Within DFT (r2SCAN), ZnAl2O4 spinel (Fd-3m) (-2.25% uniaxial strain along [111]) is found to have a cell parameter a of 8.047 angstrom, a density of 4.677 g/cm^3, an average nearest-neighbour interatomic distance of 1.906 angstrom, a distance from zinc to the closest atom in its first coordination shell of 1.925 angstrom, a longest Zn bond length in the first coordination shell of 1.942 angstrom and a ⟨ε$_⊥$⟩ of 0.510 %. In experiments on unstrained ZnAl2O4 (gahnite, Fd-3m), the density is 4.62 g/cm³. In experiments on unstrained ZnAl2O4 (spinel, Fd-3m), a = 8.086 Å (X-ray diffraction). Within DFT (r2SCAN), TiSi$_5$C$_6$ (R3) is found to have a cell parameter a of 5.439 angstrom, a lattice parameter c of 15.13 angstrom, a density of 3.345 g/cm^3 and an average nearest-neighbour interatomic distance of 1.893 angstrom.